formula	symmetry	case	method	result	observed
WMo3VC5	Amm2	-2% uniaxial strain along [001]	CHGNet 0.3.0 (machine-learned potential)	energy relative to the unstrained cell 3.465 meV/atom; uniaxial stress, positive in tension -5.329 GPa	-
Sc2CrPt9	P4/mmm	-	GGA-PBEsol	energy of formation -0.8 eV per atom	-
YPb₃	Pm3̄m	-	HSE	computed band gap 0.0 eV	band gap = 0 eV (L1_2, a metal, no gap)
Rb₃K₂CuAsP	R3̄m	R3̄m chemical order, 100% hetero-pairs	DD-r2SCANH	computed band gap 2.0 eV	-